Computed values

Within harmonic transition-state theory on rev-vdW-DF2, the reaction chd* → cyclo[CH2CHCHCHCHCH]* + H* on Ru(0001) precovered with 9.8 O per nm² (1.02 nm² cell, chd: 1,3-cyclohexadiene) (remark: this method missed its lab check on clean surfaces' barriers; an adsorbed state may be short-lived) is found to have a base-10 logarithm of the per-site reverse rate constant in s⁻¹ at 300 °C and unit coverages of 8.0.